Calculated properties

| formula | space group | method | result |
|---|---|---|---|
| Pd₃ZrHf₂ | Cmmm | r2SCAN | 5d-projected electron count per Hf site in the occupied bands 2.9; EF-referenced center of mass of the occupied Hf 5d partial DOS -2.76 eV; 4d-projected electron count per Zr site in the occupied bands 3.0; EF-referenced center of mass of the occupied Zr 4d partial DOS -2.18 eV; 4d-projected electron count per Pd site in the occupied bands 9.2; EF-referenced center of mass of the occupied Pd 4d partial DOS -3.98 eV |
| Mn₂TaTi | P4/mmm | r2SCAN | 3d-projected electron count per Ti site in the occupied bands 2.9; EF-referenced center of mass of the occupied Ti 3d partial DOS -1.65 eV; 5d-projected electron count per Ta site in the occupied bands 4.1; EF-referenced center of mass of the occupied Ta 5d partial DOS -2.53 eV; 3d-projected electron count per Mn site in the occupied bands 6.0; EF-referenced center of mass of the occupied Mn 3d partial DOS -1.51 eV |
| Sn₂Al₂Ca₃ | Immm | r2SCAN | 3p-projected electron count per Al site in the occupied bands 2.7; EF-referenced center of mass of the occupied Al 3p partial DOS -2.69 eV; 5s-projected electron count per Sn site in the occupied bands 1.5; EF-referenced center of mass of the occupied Sn 5s partial DOS -7.61 eV; 5p-projected electron count per Sn site in the occupied bands 3.7; EF-referenced center of mass of the occupied Sn 5p partial DOS -2.18 eV |
| AlGa₂Fe₆ | C2/m | r2SCAN | 3d-projected electron count per Fe site in the occupied bands 6.8; EF-referenced center of mass of the occupied Fe 3d partial DOS -2.68 eV; 4s-projected electron count per Ga site in the occupied bands 1.2; EF-referenced center of mass of the occupied Ga 4s partial DOS -7.48 eV; 4p-projected electron count per Ga site in the occupied bands 2.7; EF-referenced center of mass of the occupied Ga 4p partial DOS -3.89 eV |
| CuCo₂La₂ | Immm | r2SCAN | 5d-projected electron count per La site in the occupied bands 2.5; EF-referenced center of mass of the occupied La 5d partial DOS -2.16 eV; 4f-projected electron count per La site in the occupied bands 0.2; EF-referenced center of mass of the occupied La 4f partial DOS -1.56 eV; 3d-projected electron count per Co site in the occupied bands 7.8; EF-referenced center of mass of the occupied Co 3d partial DOS -1.97 eV |
| HgLaGe | C2/m | r2SCAN | 5d-projected electron count per La site in the occupied bands 2.3; EF-referenced center of mass of the occupied La 5d partial DOS -2.26 eV; 4f-projected electron count per La site in the occupied bands 0.2; EF-referenced center of mass of the occupied La 4f partial DOS -1.89 eV; 5d-projected electron count per Hg site in the occupied bands 9.9; EF-referenced center of mass of the occupied Hg 5d partial DOS -7.59 eV |
| PtCoS₄ | P2/m | r2SCAN+rVV10 | 3d-projected electron count per Co site in the occupied bands 7.6; EF-referenced center of mass of the occupied Co 3d partial DOS -1.80 eV; 5d-projected electron count per Pt site in the occupied bands 8.2; EF-referenced center of mass of the occupied Pt 5d partial DOS -4.22 eV; 3p-projected electron count per S site in the occupied bands 4.4; EF-referenced center of mass of the occupied S 3p partial DOS -3.67 eV |
| PrLa₂K₃S₆ | C2/m | r2SCAN+rVV10 | 3p-projected electron count per S site in the occupied bands 4.9; occupied S 3p band center relative to the valence band maximum -1.02 eV |